compound	system	functional	remark	log10(k/s⁻¹) from the adsorbed state at 25 °C	log10(k/s⁻¹) from the adsorbed state at 250 °C	log10(k/s⁻¹) from the adsorbed state at 600 °C
Si(100)-(2×1), with one H on each dimer atom	etch step (*Si)2(*SiH)SiF + HF(g) + HF(g) → (*Si)2SiF2 + *SiH2 + HF(g) (HF breaking the Si-Si dimer bond, with a second HF as the proton's relay), 1.18 nm² cell	transition-state theory on r2SCAN+rVV10	this method missed its lab check on barriers	-9.2	-0.3	4.4